Simulation summary

We ran ωB97M-V//ωB97X-D3(BJ) on gaseous OsO3F (name: fluorotrioxoosmium) and found that its weight of Os-centered 5d orbitals in the relaxed anion's excess-electron orbital is 44 %, its weight of O-centered 2p orbitals in the relaxed anion's excess-electron orbital is 35 %, its weight of Os-centered 6s orbitals in the relaxed anion's excess-electron orbital is 13 %, its weight of F-centered 2p orbitals in the relaxed anion's excess-electron orbital is 6 % and its root-mean-square orbital radius r_rms of the excess electron (relaxed anion) is 1.5 Å.